r²SCAN run on three-N-backbonded Ga dangling bond plus SH near the interface between SiO2 and the polar faces of Al0.25Ga0.75N, in Al0.25Ga0.75N, 0.6 Å from the metal-polar Al0.25Ga0.75N(0001)/SiO2 interface (no. 1) (remark: one site in one model; shallow levels aren't counted; a lower structure may be missing; the passivant also bonds to other atoms; the passivant doesn't stay bonded at the defect; the defect moves or rebonds away from this site; a nearby site is lower; a lower state of another sort isn't counted; its depth differs with its charge) finished: stable charge state q at EF = EV (Al0.25Ga0.75N) = 2 e, stable charge state for the Fermi level at the Al0.25Ga0.75N conduction band minimum = 0.00 e